DFT results

Crystal & Symmetry & Case & Theory & Remark & ΔE$_{f}$ [eV] \\
\hline
CaLa$_{2}$Pt$_{2}$ & P4/mbm, #127 & Pt$_\text{i}$ (q = 0), 30-atom supercell, referenced to the pure elements & DFT (PBEsol) & - & -0.17 \\
RbMg$_{4}$P$_{2}$As & P4/mmm, #123 & v$_\text{Mg}$ (q = 0), 32-atom supercell, referenced to the pure elements & TPSS & doubtful: it includes the strain energy of another functional's geometry & 3.10 \\
InGa$_{5}$Sb$_{6}$ & P3m1, #156 & v$_\text{Ga}$ (q = 0) (site 3 of 5), 48-atom supercell, referenced to the pure elements & vdW-DF-cx & doubtful: it includes the strain energy of another functional's geometry & 1.73 \\
TiPt$_{5}$P & P4/mmm, #123 & Ti$_\text{P}$ (q = 0), 28-atom supercell, referenced to the pure elements & BEEF-vdW & doubtful: it includes the strain energy of another functional's geometry & -0.22 \\
GaAl$_{5}$N$_{4}$P$_{2}$ & P3m1, #156 & Ga$_\text{i}$ (q = 0), 36-atom supercell, referenced to the pure elements & AM05 & doubtful: it includes the strain energy of another functional's geometry & 3.10 \\
CaLaNi$_{4}$Ge$_{2}$ & P-6m2, #187 & Ca$_\text{La}$ (q = 0), 32-atom supercell, referenced to the pure elements & r2SCAN meta-GGA & - & 0.36 \\
ScAuIn & P-62m, #189 & v$_\text{Au}$ (q = 0) (next to 6 In and 3 Sc), 27-atom supercell, referenced to the pure elements & r2SCAN meta-GGA & - & 1.03 \\
Pt2Se3Te & P3m1 & neutral Se-on-Pt antisite (site 3 of 4), 36-atom cell, from the pure elements & vdW-DF-cx & doubtful: it includes the strain energy of another functional's geometry & 1.18 \\